Simulation summary

missing O atom near the interface of noncrystalline SiO2 with the β-Ga2O3(-201) surface, 3.8 Å from interface 2 on the β-Ga2O3 side, 3-fold Ga-coordinated site / DFT (r2SCAN) (remark: one site in one model; a metastable level in HSE06; the same calculation in HSE06 missed its lab check) / (+2/+1) defect level above E_V of β-Ga2O3: 2.09 eV / (+1/0) defect level above E_V of β-Ga2O3: 1.48 eV
oxygen vacancy with added NH near the interface of amorphous Al2O3 on β-Ga2O3(-201), d_int = 1.1 Å (in a-Al2O3, from interface #1) / TASK (remark: one site in one model; one charge is only metastable; the passivant doesn't stay bonded at the defect; includes a wider rearrangement of the stack; the same calculation in HSE06 missed its lab check) / (+4/+3) defect level above E_V of β-Ga2O3: -0.47 eV